Computed values

monoclinic Ru-Fe compound RuFe in Cm by DFT-PBEsol (remark: doubtful) => electronic DOS in a window of about ±0.2 eV centered on the Fermi energy 1.428 states/eV per atom